DFT results

Calculations on tetragonal LiAg6Al (P4/mmm) with SevenNet-l3i5 (machine-learned potential) (remark: without LO-TO splitting) yield a top optical phonon of 321 cm-1. With r2SCAN meta-GGA, we obtain for SrHOCl (P63mc) (+0.75% biaxial strain in the (11-20) plane) an energy relative to the unstrained cell of 0.291 meV/atom and a mean in-plane stress, positive in tension of 0.497 GPa. With MACE-MPA-0 (machine-learned potential), we obtain for Mo3Co2Cu3 (R32) a bulk modulus of 222 GPa. With GGA-PBEsol, we obtain for monoclinic Sn4S3Te (C2/c) (with the lattice vectors of Pb4S3Te) a mean distance to the nearest neighbour of 2.785 Å and a mean distance from the Sn site to its 6 nearest neighbours of 3.027 Å. With HSEsol, we obtain for monoclinic TaTi2S2Se4 (Cm) (under biaxial strain of -1.5% in the (001) plane, other dimensions fixed) a density of states within about 0.2 eV of the Fermi level of 0.317 states/eV per atom. Calculations on trigonal SrRhO6I (P312) with GGA-PBEsol (remark: doubtful: two programs disagree under PBEsol) yield an energy of formation of -1.18 eV/atom. Calculations on LiMnAu4Zn2 (P4/mmm) with GGA-PBEsol (remark: not the ground state) yield a calculated band gap of 0.00 eV. With HSE06 hybrid DFT, we obtain for monoclinic Yb4SiSe3 (P2/c) (remark: doubtful: it includes the strain energy of another functional's geometry) an energy of formation of -1.50 eV/atom.